Calculated properties

When Bi2S6Sr5Te2 [P-3m1, #164] is calculated with r2SCAN+rVV10, the lattice contribution to the thermal conductivity at 300 K, maximized over direction (Boltzmann equation, r2SCAN functional) is 3.44 W/m·K.

We ran r2SCAN+rVV10 on Bi2TeS2 [R-3m] (temperature: 300) and found that its lattice contribution to the thermal conductivity at 300 K, maximized over direction (Boltzmann equation, r2SCAN functional) is 2.39 W/m·K, its average LTC at 300 K excluding isotope scattering, from r2SCAN Boltzmann transport calculations is 1.85 W/m·K, its four-phonon contribution to the total scattering rate of heat-carrying phonons at 300 K (BTE, r2SCAN) is 12.4 %, its Λ at κ_cum/κ_L = 0.5 (r2SCAN phonon BTE, 300 K) is 13.7 nm, its lattice thermal conductivity along the a axis at 300 K from the Boltzmann transport equation with r2SCAN is 2.39 W/m·K and its r2SCAN lattice thermal conductivity κ_L in the b direction at 300 K from the phonon Boltzmann equation is 2.39 W/m·K.